rev-vdW-DF2//r2SCAN+rVV10 predicts that tricarbonyl(trimethylenemethane)ruthenium adsorbed on a full inhibitor layer of butyl(dimethylamino)dimethylsilane (bound by SiMe2(nBu)(NMe2) + H* → SiC6H15* + C2H7N; 2.1 per nm²), less one molecule per cell, on a-SiO2 (4.1 OH/nm²) (simulation cell cross-section 1.45 nm²) (remark: not checked against measurements; one patch of a glass that a learned potential made; the slab has a lower form) has a molecular adsorption energy, E(surface + molecule) − E(surface) − E(molecule) of -0.57 eV.